{"formula": "YInN2", "sg": "I41/amd", "case": "(001) surface, 9.3 Å film", "xc": "HSE06 hybrid DFT", "remark": "doubtful: the step to a band edge, which was taken from another method's bands, may not hold here", "computed band gap [eV]": 0.68}